Simulation summary

Zr2Se3S, 2D slab; DFT-PBEsol; calculated smallest direct gap: 0.452 eV